DFT results

When an O atom (bonded to 1 In and 2 Ga; 3.11 Å from the defect) at an O vacancy holding one H (charge +1; as H on metal; the missing O was bonded to 1 In, 1 Ga and 1 Zn; nearest metals Ga at 2.0 Å, In at 2.3 Å, Zn at 2.5 Å, Ga at 2.8 Å and Ga at 3.2 Å) in InGaZnO4 (amorphous) is calculated with r2SCAN (remark: not checked against measurements; a learned potential made the glass; without the cell's charged background, about 0.2 eV higher per unit of positive charge; with the core hole its sign may differ), the O 1s binding energy shift without final-state effects, relative to the O average in the defect-free film is 0.34 eV and the initial-state chemical shift of the O 1s XPS binding energy from the same atom's defect-free value is 0.10 eV. When an O atom (bonded to 2 In and 1 Ga; 3.04 Å from the defect) at interstitial H (charge +1; as a hydroxyl; nearest metals Ga at 2.5 Å, Zn at 2.6 Å, In at 2.8 Å, In at 2.8 Å and In at 3.0 Å) in amorphous multicomponent oxide with In, Ga and Zn cations in a mole ratio of 2:2:1 is calculated with r2SCAN (remark: not checked against measurements; a learned potential made the glass; without the cell's charged background, about 0.2 eV higher per unit of positive charge; with the core hole its sign may differ), the O 1s binding energy shift without final-state effects, relative to the O average in the defect-free film is -0.30 eV and the initial-state chemical shift of the O 1s XPS binding energy from the same atom's defect-free value is 0.10 eV. We ran r2SCAN on an O vacancy holding one H (charge -1; with two electrons trapped on metals) in amorphous multicomponent oxide with In, Ga and Zn cations in a mole ratio of 2:1:1 (remark: not checked against measurements; a learned potential made the glass; without the cell's charged background, about 0.2 eV higher per unit of positive charge; with the core hole its sign may differ; most sites may ionize in a larger cell; some sites aren't minima in HSE06; some sites include a lasting rearrangement of the glass; most sites are probably less stable than at charge +1) and found that its initial-state O 1s core-level shift (CLS) in binding energy versus the same atoms in the pristine host, averaged first over O within a 4 Å radius of the defect and then over 17 defect sites is -0.04 eV, its initial-state chemical shift of the O 1s binding energy (average for neighbouring O atoms up to 4 Å from the defect, relative to their own defect-free values, lower end of the range over 17 sites) is -0.24 eV and its initial-state O 1s ⟨E_B(with defect) − E_B(without defect)⟩ over the same O atoms within 4 Å of the defect (maximum of 17 sites) is 0.17 eV. We ran r2SCAN on an O atom (bonded to 3 In; 3.33 Å from the defect) at interstitial H (charge -1; as H on metal; nearest metals In at 1.8 Å, In at 2.0 Å, In at 2.8 Å, In at 3.2 Å and In at 3.3 Å) in amorphous In2O3 (remark: not checked against measurements; a learned potential made the glass; usually not the lowest form at this charge; without the cell's charged background, about 0.2 eV higher per unit of positive charge; with the core hole its sign may differ) and found that its O 1s binding energy shift without final-state effects, relative to the O average in the defect-free film is -0.26 eV and its initial-state chemical shift of the O 1s XPS binding energy from the same atom's defect-free value is -0.17 eV. We ran r2SCAN on an O atom (bonded to 4 Zn; 3.50 Å from the defect) at an O vacancy holding two H (charge +2; as one H on metal and a hydroxyl; the missing O was bonded to 1 In and 3 Zn; nearest metals Zn at 1.9 Å, Zn at 2.0 Å, Zn at 2.4 Å, In at 2.6 Å and Ga at 3.1 Å) in amorphous multicomponent oxide with In, Ga and Zn cations in a mole ratio of 1:1:4 (remark: not checked against measurements; a learned potential made the glass; without the cell's charged background, about 0.2 eV higher per unit of positive charge; with the core hole its sign may differ) and found that its O 1s binding energy shift without final-state effects, relative to the O average in the defect-free film is 0.28 eV and its initial-state chemical shift of the O 1s XPS binding energy from the same atom's defect-free value is 0.16 eV. We ran r2SCAN on an O atom (bonded to 2 In and 1 Ga; 3.23 Å from the defect) at interstitial H (charge -1; as a hydroxyl; nearest metals Ga at 2.4 Å, Zn at 2.6 Å, In at 2.8 Å, In at 2.9 Å and Ga at 3.2 Å) in amorphous multicomponent oxide with In, Ga and Zn cations in a mole ratio of 1:4:1 (remark: not checked against measurements; a learned potential made the glass; metals trap two of the electrons, and in HSE06 such forms are almost never as stable as charge +1; without the cell's charged background, about 0.2 eV higher per unit of positive charge; with the core hole its sign may differ) and found that its O 1s binding energy shift without final-state effects, relative to the O average in the defect-free film is -0.58 eV and its initial-state chemical shift of the O 1s XPS binding energy from the same atom's defect-free value is -0.66 eV. When an O atom (bonded to 2 In and 2 Zn; 3.35 Å from the defect) at interstitial H (charge -1; as a hydroxyl; nearest metals Zn at 2.5 Å, Zn at 2.5 Å, Zn at 2.6 Å, In at 2.6 Å and In at 2.6 Å) in amorphous In-Zn oxide (In:Zn = 1:1) is calculated with r2SCAN (remark: not checked against measurements; a learned potential made the glass; metals trap two of the electrons, and in HSE06 such forms are almost never as stable as charge +1; without the cell's charged background, about 0.2 eV higher per unit of positive charge; with the core hole its sign may differ), the O 1s binding energy shift without final-state effects, relative to the O average in the defect-free film is 0.03 eV and the initial-state chemical shift of the O 1s XPS binding energy from the same atom's defect-free value is 0.07 eV. We ran r2SCAN on an O atom (bonded to 1 In and 2 Ga; 3.87 Å from the defect) at interstitial H (charge +1; as a hydroxyl; nearest metals Zn at 2.2 Å, Ga at 2.5 Å, Ga at 2.8 Å, Zn at 2.8 Å and In at 3.0 Å) in amorphous multicomponent oxide with In, Ga and Zn cations in a mole ratio of 3:1:2 (remark: not checked against measurements; a learned potential made the glass; without the cell's charged background, about 0.2 eV higher per unit of positive charge; with the core hole its sign may differ) and found that its O 1s binding energy shift without final-state effects, relative to the O average in the defect-free film is 0.26 eV and its initial-state chemical shift of the O 1s XPS binding energy from the same atom's defect-free value is -0.05 eV. When an O atom (bonded to 2 In and 2 Zn; 2.85 Å from the defect) at interstitial H (charge -1; as H on metal; nearest metals Zn at 1.6 Å, Zn at 1.9 Å, In at 2.9 Å, Zn at 3.0 Å and Zn at 3.0 Å) in amorphous indium zinc oxide with an atomic In:Zn ratio of 1:3 is calculated with r2SCAN (remark: not checked against measurements; a learned potential made the glass; usually not the lowest form at this charge; without the cell's charged background, about 0.2 eV higher per unit of positive charge; with the core hole its sign may differ), the O 1s binding energy shift without final-state effects, relative to the O average in the defect-free film is 0.28 eV and the initial-state chemical shift of the O 1s XPS binding energy from the same atom's defect-free value is 0.14 eV. We ran r2SCAN on an O atom (bonded to 3 In; 3.97 Å from the defect) at interstitial H (charge +1; as a hydroxyl; nearest metals Zn at 2.4 Å, In at 2.6 Å, Ga at 2.6 Å, In at 2.8 Å and In at 3.1 Å) in amorphous multicomponent oxide with In, Ga and Zn cations in a mole ratio of 5:1:3 (remark: not checked against measurements; a learned potential made the glass; without the cell's charged background, about 0.2 eV higher per unit of positive charge; with the core hole its sign may differ) and found that its O 1s binding energy shift without final-state effects, relative to the O average in the defect-free film is -0.49 eV and its initial-state chemical shift of the O 1s XPS binding energy from the same atom's defect-free value is 0.04 eV. We ran r2SCAN on an O atom (bonded to 1 In, 1 Ga and 1 Zn; 3.21 Å from the defect) at an O vacancy holding one H (charge -1; as H on metal; the missing O was bonded to 1 Ga and 3 Zn; nearest metals Ga at 1.8 Å, Zn at 1.9 Å, Zn at 2.2 Å, Zn at 2.6 Å and Zn at 3.3 Å) in amorphous multicomponent oxide with In, Ga and Zn cations in a mole ratio of 1:3:6 (remark: not checked against measurements; a learned potential made the glass; metals trap two of the electrons, and in HSE06 such forms are almost never as stable as charge +1; without the cell's charged background, about 0.2 eV higher per unit of positive charge; with the core hole its sign may differ) and found that its O 1s binding energy shift without final-state effects, relative to the O average in the defect-free film is -0.36 eV and its initial-state chemical shift of the O 1s XPS binding energy from the same atom's defect-free value is 0.09 eV. We ran r2SCAN on an O atom (neighbours Zn at 2.04 Å (which has 4 O), In at 2.06 Å (4 O), In at 2.13 Å (4 O); 1.87 Å from the defect) at an O vacancy (charge +2; the missing O was bonded to 4 In; nearest metals In at 2.1 Å, In at 2.2 Å, In at 2.4 Å, In at 2.8 Å and Zn at 3.0 Å) in amorphous In-Zn oxide (In:Zn = 1:2) (remark: not checked against measurements; a learned potential made the glass; includes a lasting rearrangement of the glass; without the cell's charged background, about 0.2 eV higher per unit of positive charge; with the core hole its sign may differ) and found that its O 1s binding energy shift without final-state effects, relative to the O average in the defect-free film is 0.55 eV and its initial-state chemical shift of the O 1s XPS binding energy from the same atom's defect-free value is 0.70 eV.